cubic niobium nitride (NbN) (Fm3̄m), in shear on (001) along [110], other stresses relaxed / r2SCAN (remark: in r2SCAN the structure is unstable, or nearly so, even before it's strained) / volume strain εV under 1.4% applied shear strain 0.0 % / volume strain εV under 3.5% applied shear strain 0.0 % / volume strain εV under 7% applied shear strain 0.0 % / volume strain εV under 10.5% applied shear strain 0.0 % / volume strain εV under 14% applied shear strain 0.1 % / volume strain εV under 15.8% applied shear strain 0.1 %
amorphous Al₂O₃ surface with an OH density of 7.2 nm⁻², reaction O-H* + Hf(MeCp)2Me(OMe) → O-Hf(MeCp)2Me* + MeOH (Hf(MeCp)2Me(OMe) = methoxo(methyl)bis(methylcyclopentadienyl)hafnium), 2.22 nm² cell / HSE06-D3(BJ)//r²SCAN+rVV10 (remark: not checked against measurements; one patch of a glass that a learned potential made; the slab has a lower form) / reaction energy to the adsorbed products, relative to the separated reactants -1.57 eV / ΔE, separated reactants → separated products -1.02 eV / reaction energy for desorption of the gaseous product 0.55 eV
gas-phase reaction WF5(NHtBu) → WF5 + NHtBu / a collision-limit estimate on PBE0-D3(BJ) (remark: not checked against measurements) / log10 of the upper limit to the high-pressure-limit rate constant (s⁻¹) at 200 °C -13.5 / log10 of the upper limit to the high-pressure-limit rate constant (s⁻¹) at 300 °C -7.5 / log10 of the upper limit to the high-pressure-limit rate constant (s⁻¹) at 400 °C -3.3
(1̄11) surface of monoclinic HfO₂, bare at first, after ligand exchange of 6.9 O per nm² at a ratio of 2 Cl per O, 1.31 nm² cell / r²SCAN+rVV10 (remark: a rebuilt layer, which a real surface needn't reach) / valence band maximum of the slab's upper half relative to vacuum -8.31 eV / lowest unoccupied state in the upper half of the slab, referenced to the vacuum level -4.66 eV